DFT results

Within DFT (PBEsol), MgTi2Zr (No. 99) is found to have an average DOS within approximately ±0.2 eV of the Fermi level of 0.818 states/eV per atom, a Hill shear modulus of 41.52 GPa, a VRH Young's modulus of 106.5 GPa, an elastic stiffness coefficient c11 of 164.6 GPa, an elastic stiffness coefficient c12 of 29.08 GPa and an elastic stiffness coefficient c13 of 58.64 GPa.
NbPdGe (No. 194) was studied in LDA+SOC, where its average DOS within approximately ±0.2 eV of the Fermi level equals 0.636 states/eV per atom.
Hf3TiCN3 (No. 123) (using the Hf3ZrCN3 cell parameters) was studied in DFT (PBEsol), where its average DOS within approximately ±0.2 eV of the Fermi level equals 0.331 states/eV per atom.
ordered Sn0.25Ge0.75 (No. 156) was studied in r²SCAN+D3(BJ), where its average DOS within approximately ±0.2 eV of the Fermi level equals 0.046 states/eV per atom.
CsCl-type PdIn was studied in LAK, where its average DOS within approximately ±0.2 eV of the Fermi level equals 0.327 states/eV per atom and its mean Fermi velocity ⟨v_F⟩ equals 10.86 10⁵ m/s.
InGaTe (No. 156) (uniaxial strain ∥ [0001]: +2%) was studied in DFT (LDA), where its average DOS within approximately ±0.2 eV of the Fermi level equals 0.331 states/eV per atom, its mean Fermi velocity ⟨v_F⟩ equals 8.271 10⁵ m/s, its E(ε) − E(0) equals 0.831 meV atom⁻¹ and its uniaxial stress (tension positive) equals 0.617 GPa.
Mo4Pt3Rh (Cmm2) was studied in vdW-DF-cx, where its average DOS within approximately ±0.2 eV of the Fermi level equals 0.609 states/eV per atom.
Within hybrid DFT (HSE06), Ag2NiAl3 (No. 123) (using the Rh2NiAl3 cell parameters) is found to have an average DOS within approximately ±0.2 eV of the Fermi level of 0.136 states/eV per atom.
Within DFT (PBEsol), CaY2SnC (P4/mmm) is found to have an average DOS within approximately ±0.2 eV of the Fermi level of 0.130 states/eV per atom, a Hill shear modulus of 63.23 GPa, a VRH Young's modulus of 148.3 GPa, an elastic stiffness coefficient c11 of 179.6 GPa, an elastic stiffness coefficient c12 of 33.62 GPa and an elastic stiffness coefficient c13 of 25.65 GPa.
Within DFT (r2SCAN), TaNb3C2P2 (P3m1) is found to have an average DOS within approximately ±0.2 eV of the Fermi level of 0.325 states/eV per atom.
RuNi2Al3 (No. 164) was studied in hybrid DFT (HSE06), where its average DOS within approximately ±0.2 eV of the Fermi level equals 0.353 states/eV per atom.
Within DFT (r2SCAN), TaNbMoNi (No. 216) (using the TaNbMoRh cell parameters) is found to have an average DOS within approximately ±0.2 eV of the Fermi level of 1.057 states/eV per atom, a mean Fermi velocity ⟨v_F⟩ of 2.953 10⁵ m/s, a spin polarization ratio near the Fermi energy of -11.10 %, a largest single-site spin moment (m_max) of 0.571 μB, a directionally averaged bare plasma frequency of 4.625 eV and a mean ρ_0 × λ over crystal directions of 8.911 10⁻¹⁶ Ω m².
Within DFT (r2SCAN), B1 ScS (under uniaxial strain of -2.25% in the [001] direction, other dimensions fixed) is found to have an average DOS within approximately ±0.2 eV of the Fermi level of 0.497 states/eV per atom, a mean Fermi velocity ⟨v_F⟩ of 7.635 10⁵ m/s, an E(ε) − E(0) of 8.117 meV atom⁻¹ and a uniaxial stress (tension positive) of -6.773 GPa.
PdAuIn2 (No. 164) ((0001) in-plane biaxial strain of -3%) was studied in hybrid DFT (HSE06), where its average DOS within approximately ±0.2 eV of the Fermi level equals 0.428 states/eV per atom, its mean Fermi velocity ⟨v_F⟩ equals 9.367 10⁵ m/s, its E(ε) − E(0) equals 5.429 meV atom⁻¹ and its average in-plane stress (tensile positive) equals -0.935 GPa.
Within r²SCAN+rVV10, GeSn (Pmna) (on the lattice of SiSn) is found to have an average DOS within approximately ±0.2 eV of the Fermi level of 0.071 states/eV per atom.
SrPdP (No. 194) was studied in r²SCAN+SOC, where its average DOS within approximately ±0.2 eV of the Fermi level equals 0.524 states/eV per atom.
Within DFT (PBEsol), Sb4SeTe5 (C2/m) is found to have an average DOS within approximately ±0.2 eV of the Fermi level of 0.294 states/eV per atom.
Ca2ZnAl6 (No. 12) was studied in DFT (PBEsol), where its average DOS within approximately ±0.2 eV of the Fermi level equals 0.376 states/eV per atom, its Hill shear modulus equals 35.55 GPa, its VRH Young's modulus equals 89.26 GPa, its Poisson's ratio (Voigt–Reuss–Hill average) equals 0.255, its v_L (polycrystal) equals 6.126 km/s and its transverse acoustic velocity v_T in polycrystalline form equals 3.512 km/s.
Within DFT (r2SCAN), CaAuSi3 (No. 107) (using the CaCuSi3 cell parameters) is found to have an average DOS within approximately ±0.2 eV of the Fermi level of 0.215 states/eV per atom, a directionally averaged bare plasma frequency of 5.646 eV, an intraband plasma frequency ω_p (E ∥ ab) of 6.569 eV, a mean ρ_0 × λ over crystal directions of 16.55 10⁻¹⁶ Ω m² and a product of resistivity and electron mean free path in the ab plane of 12.67 10⁻¹⁶ Ω m².
ZrNb2C (Cmmm) was studied in vdW-DF-cx, where its average DOS within approximately ±0.2 eV of the Fermi level equals 0.641 states/eV per atom and its mean Fermi velocity ⟨v_F⟩ equals 3.117 10⁵ m/s.
Pt2CuAu (No. 139) was studied in DFT (PBEsol), where its average DOS within approximately ±0.2 eV of the Fermi level equals 0.897 states/eV per atom, its mean Fermi velocity ⟨v_F⟩ equals 3.765 10⁵ m/s, its Hill shear modulus equals 45.76 GPa, its VRH Young's modulus equals 128.6 GPa, its elastic stiffness coefficient c11 equals 261.2 GPa and its elastic stiffness coefficient c12 equals 225.9 GPa.
ζ′-Au5Sn (under uniaxial strain of +1.5% in the [0001] direction, other dimensions fixed) was studied in r²SCAN+D3(BJ)-ATM+SOC, where its average DOS within approximately ±0.2 eV of the Fermi level equals 0.261 states/eV per atom.
Within DFT (r2SCAN), Ca2RhPt3 (No. 166) (applied [1-100]–[0001] shear of +6.75%) is found to have an average DOS within approximately ±0.2 eV of the Fermi level of 0.392 states/eV per atom, an E(ε) − E(0) of 17.26 meV atom⁻¹ and a shear stress τ of 4.457 GPa.
Rh5Cd (No. 123) was studied in DFT (PBEsol), where its average DOS within approximately ±0.2 eV of the Fermi level equals 1.281 states/eV per atom, its Hill shear modulus equals 116.9 GPa, its VRH Young's modulus equals 301.1 GPa, its elastic stiffness coefficient c11 equals 430.9 GPa, its elastic stiffness coefficient c12 equals 115.6 GPa and its elastic stiffness coefficient c13 equals 173.2 GPa.